First-principles data

formula	system	functional	dTS(H–H) of the breaking bond [Å]	absolute value of the transition-state imaginary frequency, frozen slab [cm-1]	q_ads(TS), net Bader charge [e]	ZPE(TS) − ZPE(reactant state) [eV]
elementary step H2* → 2 H* on the Si-terminated (111) surface of NiSi2 bearing 15.6 preadsorbed Si per nm²	surface cell area 1.15 nm²	rev-vdW-DF2	1.08	1289	-0.42	-0.03